First-principles data

Calculations on Si-site vacancy in a freestanding two-dimensional MoSi2N4 monolayer with HSE06 hybrid DFT (remark: not checked against measurements) yield a formation energy when neutral (from diamond-structure Si) of 10.70 eV. Calculations on splitting of chemisorbed Al(CH3) into a aluminum adatom and adsorbed CH3 on IrAl(110) with a mixed aluminum/iridium termination with harmonic transition-state theory on rev-vdW-DF2 (remark: this method missed its lab check on barriers; the barrier may be too low, as DFT didn't follow the whole path) yield a log₁₀ of the forward rate constant kf (s⁻¹) at 200 °C of -4.8, a log₁₀ of the forward rate constant kf (s⁻¹) at 300 °C of -1.8, a log₁₀ of the forward rate constant kf (s⁻¹) at 400 °C of 0.3 and a lg(k_rev/s⁻¹) at 300 °C, site-normalised, unit coverages of 6.0. With B3LYP-D4/C-PCM, we obtain for the first saddle point on the reaction path for Ga–O bond rupture by HCl in water-solvated Ga(OH)2(H2O)-OGa(OH)2(H2O) (cluster model for Ga2O3) (3 further explicit waters, etchant at 1 mol/L, its parts already together, a path on which the metal first binds the new group; at this point: Ga-Cl forms) a length of the Ga–O bond to the leaving group of 1.889 angstrom, an imaginary frequency (absolute value) of 64 cm^-1, a r(Ga–Cl, forming) of 3.166 angstrom and an angle θ between the incipient bond and the bond to the leaving group (LG) of 68 deg. Calculations on Si2Cl6 adsorbed on a full inhibitor layer of (dimethylamino)trimethylsilane (bound by SiMe3(NMe2) + H* → SiC3H9* + C2H7N; 2.8 per nm²) on a-SiO2 (4.1 OH/nm²) (1.45 nm² surface unit cell) with optB88-vdW//r²SCAN+rVV10 (remark: not checked against measurements; one patch of a glass that a learned potential made; the slab has a lower form) yield an energy change on adsorption of the intact molecule (negative if bound) of -0.73 eV. Calculations on O vacancy near the amorphous HfO2/amorphous InGa3Zn2O8 interface (0.2 Å into the amorphous HfO2 from interface 1, total charge 0, reaction: the O vacancy + H2 → 2 H on its cations) with HSE06 hybrid DFT (remark: one path at one site in one model; may include a change elsewhere in the stack; the products have a lower arrangement; not checked against measurements) yield an Ea,rev of 0.91 eV. Calculations on Ga-site Zn (Zn_Ga) in monoclinic gallium oxide (most stable geometry for each charge state) with HSEsol (remark: the supercell may bias an open shell's anisotropy; not checked against measurements) yield a P_min (q = +1, EF at VBM), lowest principal value of the elastic dipole tensor Pij (P > 0 for expansion) of -0.1 eV, an intermediate principal value of the elastic dipole tensor (positive = expansive) for charge state +1, Fermi level at the VBM of 6.2 eV and a P_max(q = +1, EF = E_VBM), largest eigenvalue of the elastic dipole tensor (positive = expansion) of 11.5 eV. Calculations on a BaTiO3(001) thin-film capacitor (polar tetragonal P4mm phase) with Ir-terminated IrAl(001) electrodes at zero bias (short circuit) (16 cation planes thick, ending in TiO2 below and BaO above, CsCl-type IrAl strained to fit the film, abrupt single-domain model, polarized away from the top interface, at the interface that the polarization points away from) with r²SCAN+rVV10 (remark: not checked against measurements; the electrode is strained by up to 6.2%) yield an areal density of contacts between oxygen in the film and iridium in the electrode of 6.4 per nm², a min. contact length (film O to electrode Ir) of 2.08 angstrom, a mean separation of film O and electrode Ir atoms in contact across the interface of 2.08 angstrom, an areal density of contacts between barium in the film and iridium in the electrode of 31.8 per nm², a min. contact length (film Ba to electrode Ir) of 2.79 angstrom and a mean separation of film Ba and electrode Ir atoms in contact across the interface of 3.58 angstrom. With transition-state theory on rev-vdW-DF2//r²SCAN+rVV10, we obtain for HfCl4 adsorbed on a full inhibitor layer of benzenethiol (bound by PhSH → C6H5* + S* + ½ H2; 2.0 per nm²), less one molecule per cell, on bare W(110) (1.48 nm² cell) (remark: not checked against measurements; with estimated vibrations) an activation energy for molecular desorption from the Arrhenius equation at 250 °C of 2.31 eV, a log10(k_des/s⁻¹) for molecular desorption at 150 °C of -9.3, a log10(k_des/s⁻¹) for molecular desorption at 250 °C of -4.0 and a log10(k_des/s⁻¹) for molecular desorption at 350 °C of -0.4. Calculations on atomic S adsorbed on Ru(0001), with a quarter layer of O in hcp hollows (2×2) (coverage 0.99 per nm²) with rev-vdW-DF2 (remark: not checked against measurements) yield an adsorbate binding energy Eb (more negative = stronger binding) of -5.35 eV. With RPBE//rev-vdW-DF2, we obtain for HCN adsorbed on Rh(111) precovered with 2.0 CN per nm² (1.01 nm² cell) (remark: the same calculation in rev-vdW-DF2 missed its lab check on clean surfaces) an adsorption energy ΔE_ads (exothermic negative) of -0.72 eV and an adsorption energy penalty vs. the clean surface (positive = weaker binding) of 0.06 eV. With vdW-DF2, we obtain for W(NtBu)2(NMe2)2 adsorbed on bare cubic TaN(100), distorted (not dissociated, surface concentration 0.65E14 cm-2) (remark: the same calculation in r2SCAN+rVV10 missed its lab check; the clean slab has a lower form in this method; the thin slab distorts; the surface is metastable, as it has a lower form; at best metastable, as a reacted form is lower in r2SCAN+rVV10; a bond of the surface opens) an adsorbate binding energy Eb (more negative = stronger binding) of -3.42 eV. With ωB97M-V/SMD//B3LYP-D4, we obtain for the aqueous cleavage of the B-N bond of B(OH)2-NHB(NH2)2 (a cluster model of boron nitride) by water (associative reaction in pure water with 3 more waters included explicitly) (remark: this method missed its lab check; the change with temperature is unreliable) a Gibbs free energy of activation ΔG‡ at 80 °C for the greatest climb from the reactants or any previously reached minimum of 101.5 kJ mol⁻¹, a log10 of the Eyring rate constant per bond (s⁻¹) in pure water at 80 °C of -2.1, a Gibbs free energy of activation ΔG‡ at 160 °C for the greatest climb from the reactants or any previously reached minimum of 117.1 kJ mol⁻¹ and a log10 of the Eyring rate constant per bond (s⁻¹) in pure water at 160 °C of -1.2. With HSE06 hybrid DFT, we obtain for an O vacancy in an Mo(110)–a-Al2O3–Mo(110) sandwich containing 6.2 surplus O atoms per nm² (amorphous Al2O3 region, 6.0 Å away from the last atomic plane of the electrode at interface 1, bonded to 3×Al, 8.9×10¹³ cm⁻²) (remark: one site in one model; includes a wider rearrangement of the stack; a lone defect's would differ; not checked against measurements) a formation energy at the Fermi energy of the electrode, using the O2 molecule as the chemical potential reference of 5.02 eV, an O scavenging energy, site to electrode interstitial (negative if favorable) of 4.32 eV and an energy change on moving this site's O atom to the closer interface (negative if energetically favorable) of 0.54 eV. Calculations on the F-43m phase of SiGe with In-for-Ge substitution at 6.25% of the Ge positions (doping level 1.5×10²¹ cm⁻³) (ordered alloy phase, periodic dopants in the neutral charge state, undoped r2SCAN lattice vectors, spin-orbit effects omitted) with HSE06 on r²SCAN geometries (remark: not checked against measurements) yield a shift caused by doping in the lowest of the levels split from the top of the valence band of -1.022 eV, a spectral weight of the lowest VBM-derived level of 9 %, a doping-induced shift of the second-lowest sublevel of the split valence band edge of 0.259 eV and a weight of the second-lowest split VBM level in the spectral function of 89 %. Calculations on a surface Zr atom (bonded to 6 O, and to O of the adsorbate; 1.8 Å below the adsorbate-free surface's top heavy atom) beside the adsorbed product of the step OH* + MeSO3H → O3SMe* + H2O on hydroxylated monoclinic ZrO2(-111), with 4.5 bridging OH per nm² (coverage 0.75 per nm²) with r²SCAN on r²SCAN+rVV10 geometries (remark: the product may have lower forms) yield a net Bader charge of the zirconium atom in the ground state of 2.66 e and a Bader charge of Zr with the core hole (hole charge included) of 2.71 e. With r²SCAN + T-matrix and Boltzmann transport, we obtain for O-site C (C_O) in bixbyite indium oxide (1E20 defects/cm3 of charge +4, C shifted off its lattice site (interstitial-like, adjacent vacancy), phonon scattering by carriers not included) (remark: this method missed its lab check on dopants that give free carriers; the defect's scattering is probably a little low; the change in the bonds probably reaches beyond the atoms calculated; rough, as an atom is too loosely held to be harmonic) a lattice thermal conductivity at 300 K with defect scattering from force-constant changes only of 8.55 W m⁻¹ K⁻¹. With r2SCAN meta-GGA, we obtain for a H2 molecule at an interstitial site in amorphous InGaZnO with an In:Ga:Zn ratio of 2:1:3 (mean over sites next to voids) (remark: a learned potential made the glass; not checked against measurements) a minimum ΔE‡ for H2 → M–H + OH in one hop (charge state 0) of 0.51 eV and a lowest single-jump migration energy Em of H2 (charge 0) of 1.03 eV. Calculations on interstitial H in amorphous In-Ga-Zn oxide (In:Ga:Zn = 1:4:1) (174-atom sample no. 2) with HSE06 (relaxed in HSE06) + transition-state theory with r²SCAN prefactors (remark: a learned potential made the glass; the activation energy is too high, to judge by measurements) yield a log D (base 10, D in cm²/s) at 100 °C with EF pinned at the CBM and trapping in the -1 charge state of -19.8, a log D (base 10, D in cm²/s) at 200 °C with EF pinned at the CBM and trapping in the -1 charge state of -16.0, a log D (base 10, D in cm²/s) at 300 °C with EF pinned at the CBM and trapping in the -1 charge state of -13.5 and a log D (base 10, D in cm²/s) at 400 °C with EF pinned at the CBM and trapping in the -1 charge state of -11.8. With r2SCAN meta-GGA, we obtain for Cl at an interstitial site (Cl_i) in TaC (tantalum carbide) (Fm-3m) (most stable site, Cl takes a site of C and pushes that atom out, Cl next to 6 C and 6 Ta, host C displaced off the lattice sites) (remark: rough, from a coarse k-mesh) a relaxation volume of 22.3 Å^3. With PBEsol on r²SCAN geometries, we obtain for vacancy-assisted Cu migration in ZrC (zirconium carbide) (Fm-3m) (Zr-site substitutional–vacancy pair, vacancy also on the Zr site) (remark: the same calculation in r2SCAN missed its lab check; a lower path may be missing) an activation energy of diffusion at a fixed vacancy concentration of 0.68 eV. With ωB97M-V//ωB97X-D3(BJ), we obtain for the gas-phase dissociation Ru(allyl)(CO)2⁻ → Ru(CO)2⁻ + allyl (remark: not checked against measurements) a dissociation energy at 0 K of 3.59 eV. With ωB97M-V/SMD//B3LYP-D4, we obtain for the aqueous MoO2(OH)-OMoO2OH + Cl⁻ reaction (Mo–O cleavage, MoO3 cluster model) (3 extra explicit H2O, [etchant] = 1 M, incoming ligand coordinates to the metal first) (remark: this method missed its lab check; the metal has fewer neighbors than in many solids, so may react far more easily than its film; the metal may hold too few waters; ωB97M-V's barriers on metals are below measured ones; forms with a further bridge, which can be much lower, were left out) a gas-phase electronic contribution to ΔG‡ at 25 °C of 70.0 kJ mol⁻¹, a continuum solvation contribution to the Gibbs energy of activation at 25 °C of -40.3 kJ mol⁻¹, a contribution of the zero-point energy change to the free energy of activation at 25 °C of 0.5 kJ mol⁻¹, a thermal enthalpy term ΔH‡_therm of the Gibbs energy of activation at 25 °C of -1.7 kJ mol⁻¹ and an entropy term (-TΔS) of the free energy barrier at 25 °C of 4.6 kJ mol⁻¹. Calculations on zinc blende GaN doped with Ti on 18.8% of cation sites, charge-compensated by cation vacancies on 6.25% of cation sites (no applied stress, one SQS realization with cell contents Ga36Ti9N48) with DFT-LDA (remark: not checked against measurements) yield an energy difference from the wurtzite phase, E − E_wurtzite of 27.0 meV per formula unit. Calculations on an N dangling bond (backed by two Si) with Se in place of the N near the interface of SiO2 on Si3N4 (6.0 Å into the amorphous Si3N4 from interface 2) with HISS (remark: one site in one model; not checked against measurements) yield a passivation reaction energy (negative if exothermic) exchanging atoms with trigonal Se and N2 molecules (Fermi level at mid-gap of amorphous Si3N4) of 0.76 eV. Calculations on the initial uptake of Si2Cl6 after the inhibitor (dimethylamino)trimethylsilane (100 Pa; a full layer wherever it stays) on bare Cu(111) versus methylated amorphous SiO2 (a model of SiOCH), with 2.8 Si-CH3 and 1.4 OH per nm² (precursor at 10 Pa) with transition-state theory on optB88-vdW//r²SCAN+rVV10 (no better than guessing on published processes) (remark: r2SCAN+rVV10 missed its lab check on sticking probabilities; first steps on ideal surfaces, not a film's selectivity; one patch of a glass that a learned potential made; the limits are for a further step that takes 1 s or no time; the slab may have a lower form; this approach missed its lab check on selectivity; uptake on Cu(111) may be too low; uptake on SiOCH may be too low) yield a lower bound on log10(r_uptake on Cu(111) / r_uptake on SiOCH) at 550 °C of 2.4 and an upper bound on log10 of the uptake-rate ratio, Cu(111) to SiOCH, at 550 °C of 4.5. Calculations on the gas-phase reaction CoCp(CO)2 + Si(NH2)4 → Co(NH2)(CO)2 + Si(NH2)3(cyclo[CHCHCHCHCH]) (second reactant: a molecular model of an amino group; surface modeled: silicon nitride) with transition-state theory with Eckart tunneling on ωB97M-V//ωB97X-D3(BJ) (remark: not checked against measurements; another of the model's groups binds in the highest saddle, which may lie too low; needs a change of spin, so may be far slower) yield a log10 of the HPL rate coefficient (cm³ molecule⁻¹ s⁻¹) on the triplet PES at 100 °C of -36.0, a log10 of the HPL rate coefficient (cm³ molecule⁻¹ s⁻¹) on the triplet PES at 200 °C of -31.3, a log10 of the HPL rate coefficient (cm³ molecule⁻¹ s⁻¹) on the triplet PES at 300 °C of -28.5 and a log10 of the HPL rate coefficient (cm³ molecule⁻¹ s⁻¹) on the triplet PES at 400 °C of -26.5. Calculations on the surface step with line direction [1-10] on the (110) plane of WSi2 (tungsten disilicide) (C11b structure, unreconstructed, one layer high, from the vicinal (1 1 -1) surface with terraces 7.8 Å wide, second lowest-energy edge termination in PBEsol at midway chemical potentials, whose least coordinated atom is Si with 5 neighbours, stoichiometric) with LDA on rescaled PBEsol geometries (remark: the same calculation in r2SCAN+rVV10 missed its lab check; the unreconstructed terrace may be unstable against steps) yield a formation energy per step-edge period of 609 meV and an E_step per unit length of 134.9 meV/Å. With GGA-PBEsol, we obtain for 4-atom Au nucleus on an Ir(111) substrate (prior to any reaction with the substrate) (remark: the same calculation in r2SCAN+rVV10 missed its lab check; a larger cell may hold a lower, longer shape) an energy of the heaped or upright form less the flat-lying form of 0.30 eV. Calculations on Ni at an interstitial site (Ni_i) in ZrN (zirconium nitride) (Fm-3m) with optB86b-vdW on r²SCAN geometries (remark: not checked against measurements) yield a heat of solution of Ni from bulk nickel of 5.76 eV. With transition-state theory on r²SCAN+rVV10, we obtain for a pristine free-standing hexagonal SiO2 bilayer with one N atom on it (remark: not checked against measurements; the atom probably desorbs more easily than it passes; rough, by a factor of ten or more; no tunnelling) a log₁₀ of the rate in s⁻¹ of crossing the membrane's permeation barrier from the landing site (T = 25 °C) of 6.0, a log10 of the prefactor for crossing the barrier through the sheet in s⁻¹ (from where it lands, 25 °C) of 10.9, a log₁₀ of the rate in s⁻¹ of crossing the membrane's permeation barrier from the landing site (T = 400 °C) of 8.8 and a log10 of the prefactor for crossing the barrier through the sheet in s⁻¹ (from where it lands, 400 °C) of 10.9. Calculations on one Ne atom in amorphous Al2O3 (at one cell's bottleneck, in a ring of 5 Al and 5 O atoms, centred 1.81 Å from the nearest atom of the undisturbed glass, closest contact Ne to Al 2.17 Å) with rev-vdW-DF2 on r²SCAN+rVV10 geometries (remark: not checked against measurements; a learned potential made the glass; bonds of the glass change) yield a permeation barrier (highest point on the lowest-barrier path through the glass, relative to the free gas) of 3.42 eV and an activation energy for diffusion, from the most stable site to the top of the easiest path through the glass of 3.25 eV. With r²SCAN ΔSCF on HSE06 geometries, we obtain for an O atom (bonded to 2 Si at 1.64 Å with an angle of 129°; 3.0 Å from the defect's centre; 1.5 Å into the amorphous SiO2 from the Si/SiO2 interface at the channel's upper face) at a Si dangling bond (backed by three Si, a centre of the Pb family) (charge 0; spin moment 1 μB; 0.9 Å into the Si from the Si/SiO2 interface at the channel's upper face) in a stack of HfO2/SiO2 bilayer on (110) silicon (remark: atoms' shifts narrowly missed their lab check; one small model of the interface; the mean of any spin-split line) an O 1s binding energy shift with respect to the same atom without the defect of 0.08 eV.